D03 Fe3Al, gallium incorporated on the iron sublattice (GaFe) (next to 8 Fe), with 16.7% gallium; r2SCAN (remark: doubtful: the cells may differ in a second way, such as a distortion that only some of them made, so their differences needn't come from the stated change); density of states within about 0.4 eV of the Fermi level: 0.600 states/eV per atom; spin polarisation near the Fermi level: -44.37 %; net spin moment of the cell: 12.25 μB; largest spin moment on one atom: 2.815 μB
MgIr8(100) slab (I4/mmm, #139), slab thickness = 8.2 Å; HSE06; density of states within about 0.2 eV of the Fermi level: 0.824 states/eV per atom
Pb3CdTeSe3 (P4mm, #99); HSE06; volume: 29.3 Å³/atom
Ga4AlPSb4 (Imm2), (100) surface, 6.4 Å film; r2SCAN; mean distance to the nearest neighbour: 2.562 Å; distance between the film's outermost nuclei: 4.870 Å; shortest distance between two atoms: 2.353 Å
Sc3Rh(010) slab (Pnma, #62), slab thickness = 8.4 Å; optPBE-vdW; density of states within about 0.2 eV of the Fermi level: 1.497 states/eV per atom
Al6AsSb5 (Cm), neutral Sb-on-Al antisite (site 3 of 6), 48-atom cell; MN15 (remark: doubtful); theoretical widest gap near the Fermi level: 1.662 eV
MoAl2(001) slab (Cmcm, #63), slab thickness = 5.5 Å; SCAN+rVV10; density of states within about 0.2 eV of the Fermi level: 0.825 states/eV per atom
La8AsP3Te4 (R-3m, #166); LDA; density of states within about 0.4 eV of the Fermi level: 0.385 states/eV per atom
BaMg6Zn4 (P-6m2, #187), neutral magnesium-on-zinc antisite defect (MgZn) (8-fold site), 33-atom supercell, referenced to the pure elements; PBEsol; formation energy: 0.48 eV
Hf3Zr2Se7Te3 (P3m1, #156), iodine incorporated on the selenium sublattice (ISe) (site 6 of 7), substitution level 1/21; HSE06+D3(BJ); density of states within about 0.4 eV of the Fermi level: 0.182 states/eV per atom
Hf2ZrTaSe8 (Pm), sheet, 2 layers; r²SCAN+D3(BJ); work function: 5.11 eV
HfAg (P4/nmm), (001) surface, 19.6 Å film; PBEsol; surface energy: 2.86 J/m2